DFT results

Task: estimate the r²SCAN+rVV10 result for the H₂ + bare TiN(111) (Ti-terminated) system (molecular adsorption, coverage 1.08 nm⁻²) (remark: the slab's magnetism is unchecked; the slab's magnetism is probably much exaggerated; at best metastable, as a reacted form is lower in r2SCAN+rVV10).
Answer: adsorption-induced deformation energy of the surface 0.01 eV, molecular deformation energy on adsorption 0.20 eV, interaction energy of the deformed adsorbate and surface -0.71 eV, nonlocal dispersion component of E_ads -0.06 eV, ΔZPVE upon adsorption 0.08 eV and top harmonic vibrational wavenumber of the adsorbate 2560 cm^-1

Q: What does RPBE give for O2 adsorbed on bare Nb(110) (coverage 0.81 per nm², reacted: split into 2 × O (on Nb), 1 O-O bond opened)?
A: The shortest interfacial O-Nb bond, adsorbate O to substrate Nb is 2.04 Å.